DFT results

At the DFT (PBE) level, rhombohedral Zn7S2Se5 (space group #160) shows a hole mass (harmonic mean over directions) of 0.294 m_e.
At the DFT (PBE) level, orthorhombic SnC2O6 (space group #21) (remark: doubtful) shows a hole mass (harmonic mean over directions) of 1.930 m_e.
At the PBE+D3(BJ) level, Cd3ZnSe4 (space group P3m1) (-2.25% biaxial strain in the (0001) plane, other dimensions held) shows a hole mass (harmonic mean over directions) of 0.214 m_e.
At the rSCAN level, Al2ZnO4 spinel (space group #227) (remark: doubtful) shows a hole mass (harmonic mean over directions) of 0.937 m_e.
At the DFT (r2SCAN) level, AgBiO2 (space group C2/c) shows a hole mass (harmonic mean over directions) of 0.439 m_e.
According to DFT-LDA, monoclinic In2Si2O7 (space group #12) (-3% equibiaxial strain in (100)) (remark: doubtful) has a hole mass (harmonic mean over directions) of 2.717 m_e.
At the DFT (PBE) level, InAlO3 (space group R32) (-1.2% biaxial strain in the (10-10) plane) (remark: doubtful) shows a hole mass (harmonic mean over directions) of 1.683 m_e.
At the r2SCAN+D3(BJ) level, tetragonal TeBr2 (space group #136) (at a pressure of 1 GPa) shows a hole mass (harmonic mean over directions) of 0.665 m_e.